Calculated properties

HSE06 predicts that YFe2Ge2 (space group I4/mmm, tetragonal) has a D(E) averaged from about 0.2 eV below to about 0.2 eV above E_F of 0.225 states/eV per atom, a DOS spin polarization near E_F of -31.74 % and a largest local spin magnetic moment μ_spin of 3.115 μB.
LAK gives Co7Sn (space group Fm-3m) a D(E) averaged from about 0.2 eV below to about 0.2 eV above E_F of 0.742 states/eV per atom, a DOS spin polarization near E_F of -60.89 % and a largest local spin magnetic moment μ_spin of 1.962 μB.
r²SCAN gives CrSi2 (space group P4/mmm, tetragonal) (remark: not the ground state) a D(E) averaged from about 0.2 eV below to about 0.2 eV above E_F of 0.252 states/eV per atom, an average v_F of 5.264 10⁵ m/s, a DOS spin polarization near E_F of -65.25 %, a Voigt–Reuss–Hill shear modulus of 112.3 GPa, an aggregate Young's modulus Y (VRH) of 273.6 GPa and a C11 of 288.6 GPa. In the lab, CrSi2 (P6222) shows a shear modulus of 147 GPa and a Young's modulus of 347 GPa.
HSE06 predicts that Y2Fe2In (space group Cmmm, orthorhombic) ((010) biaxial strain, ε = +1.6%) has a D(E) averaged from about 0.2 eV below to about 0.2 eV above E_F of 0.514 states/eV per atom, a strain energy of 5.088 meV per atom and a mean in-plane stress (negative in compression) of 2.301 GPa.
LAK gives MgHfNi4 (space group F-43m, cubic) ((001) biaxial strain, ε = -1.2%) a D(E) averaged from about 0.2 eV below to about 0.2 eV above E_F of 0.673 states/eV per atom.
vdW-DF-cx predicts that RuMo4Ni (space group P3m1) has a D(E) averaged from about 0.2 eV below to about 0.2 eV above E_F of 0.977 states/eV per atom.
HSE06+D3(BJ) gives TaS2 (space group R-3m, rhombohedral) a D(E) averaged from about 0.2 eV below to about 0.2 eV above E_F of 0.384 states/eV per atom and an average v_F of 6.774 10⁵ m/s.
r²SCAN+rVV10 gives CaPt2GeSi (space group P4/nmm) a D(E) averaged from about 0.2 eV below to about 0.2 eV above E_F of 0.413 states/eV per atom.